Simulation summary

Crystal, Symmetry, System, Theory, Remark, Result, experimental value
NaSbBr2F2, P-1, "gap: HSE06, wavelength: 589, thickness: 500", r²SCAN with independent particles and HSE06's gap, -, polarization-dependent absorption edge shift 0.27 eV; α(589 nm) 0.00 per μm; IPA optical dielectric constant 3.85; Abbe value 16.1, -
AlAu2Sc, No. 225, -, DFT-r2SCAN, -, "width of the photon-energy interval showing hyperbolic behaviour 0.00 eV; CIE 1976 a,b chroma 16; L* 80; a* 3; color coordinate b* 16; minimum plasma energy over polarizations 6.25 eV", -
CrB-type AlZr, -, -, DFT-r2SCAN, -, E_f -0.52 eV per atom, formation enthalpy -85 kJ/mol
O7Sc2Ti2, No. 12, -, DFT-HSE06, -, theoretical bandgap 5.44 eV, -
Cu2P4Sr, No. 139, -, DFT-PBE, -, frequency of the softest optical mode at the Brillouin-zone center 59 cm^-1; maximum zone-center phonon frequency without the nonanalytic correction 471 cm^-1; Sr vibrational wavenumber (in phase with its own images) 69 cm^-1, -
NPbSr3, No. 62, -, DFT-r2SCAN, -, E_f -0.76 eV per atom, -
ClOPtS2Tm, No. 164, -, DFT-HSE06, 4f levels left out, theoretical bandgap 1.31 eV, -
GaRbSe2, No. 5, -, DFT-r2SCAN, -, E_f -1.08 eV per atom, -